With LDA+U, we obtain for bismuth on the manganese site in H₂MnO₂ (space group C2/m) (substituted fraction x = 1/6) (remark: doubtful: the moment doesn't fit the electron count, so bands are partly filled on this k-mesh) a calculated widest gap near the Fermi level of 1.214 eV and a calculated gap between filled and empty levels of 0.000 eV. Calculations on ordered Hg₀.₂₅Zn₀.₇₅S (space group P4̄m2) (+1.2% biaxial strain in the (001) plane, indexed on the ordered cell) with LDA yield a calculated widest gap near the Fermi level of 1.264 eV and a calculated gap between filled and empty levels of 1.264 eV.